Computed values

Cu₂Pt (I4/mmm)
functional: PBEsol
V/N: 12.6 Å³/atom